According to r²SCAN+SOC, Hg3 Se5 Te1 Zn3 (P3m1, #156) has a volume per atom of 26.8 Å³ per atom.
At the HSE06 level, Be2Zn3CdSe2Te4 (C2) (+1% uniaxial strain along [100]) shows a cell parameter a of 5.926 angstrom, a unit cell dimension b of 17.80 angstrom, a length of lattice vector c of 5.848 angstrom, a theoretical density of 5.355 g/cc, a nearest-neighbor distance averaged over all atoms of 2.504 angstrom and a min. Be–1NN distance of 2.356 angstrom.
According to PET-OMat-S+D3(BJ) (machine-learned potential), SbAsSSe2 (C2/m) has a polycrystalline shear modulus in the Voigt-Reuss-Hill approximation of 20.24 GPa, a Young's modulus (Voigt–Reuss–Hill average) of 51.32 GPa, a highest Γ-point phonon frequency of the simulation cell of 255.1 cm⁻¹ and a νH of 0.268.
At the PET-MAD-S 1.6+D3(BJ) (machine-learned potential) level, Al1 B1 Ga3 P5 (R3m, #160) (-2.25% [112̄0] uniaxial strain, lateral dimensions fixed) shows a lowest zone-center optical phonon frequency (negative if imaginary) of 64.58 cm⁻¹.
At the HSE06 level, Hg1 Mn1 S2 (Pmc2₁, #26) (remark: not the ground state) shows an E_f of -0.71 eV per atom.
According to rev-vdW-DF2, Ag1 Ca1 Pd1 (Imma, #74) (remark: doubtful: it includes the strain energy of another functional's geometry) has an E_f of -0.53 eV per atom.
At the r2SCAN level, Al3 Mo1 Nb1 Ti3 (P4mm, #99) shows a D(E) averaged from about 0.2 eV below to about 0.2 eV above EF of 1.038 states/eV per atom.
According to HSE06, L12 Fe3Pt (Pm-3m) (-3% biaxial strain in the (111) plane) has a calculated bandgap of 0.00 eV.
According to MACE-MPA-0 (machine-learned potential), Ce2 Co3 Fe1 P4 (C222, #21) has a polycrystalline shear modulus in the Voigt-Reuss-Hill approximation of 66.07 GPa, a Young's modulus (Voigt–Reuss–Hill average) of 164.6 GPa, a highest Γ-point phonon frequency of the simulation cell of 323.0 cm⁻¹, a mixing energy relative to CeFe₂P₂ and CeCo₂P₂ in the I4/mmm structure of 1.669 meV per atom, a νH of 0.246 and a polycrystalline longitudinal sound velocity of 5.133 km/s.
According to HSE06, InAl4Sb3As2 (R3m) (on the lattice of GaAl4Sb3As2) has a calculated bandgap of 1.25 eV.
At the PET-OMat-S (machine-learned potential) level, Hf2Mo2C3N (Pmmm) shows a lowest zone-center optical phonon frequency (negative if imaginary) of 50.57 cm⁻¹.
At the PBEsol level, Ag4Cd2Si2SeS7 (Pm) shows an E_f of -0.46 eV per atom.
At the MACE-MPA-0 (machine-learned potential) level, CuAgGe2N2O2 (Pm) shows a bulk modulus B0 of 60 GPa.
According to r2SCAN, F3 In1 Mg1 (Pm3̄m, #221) has an electron band mass of 0.40 m0.
According to HSEsol, cubic ReO3 (Pm-3m) (remark: without LO-TO splitting) has a highest optical phonon frequency at Γ of 742 cm⁻¹.
At the PET-OMAD-S+D3(BJ) (machine-learned potential) level, Ca2 Cs1 K1 Sb2 (P4mm, #99) shows a volume per atom of 37.4 Å³ per atom.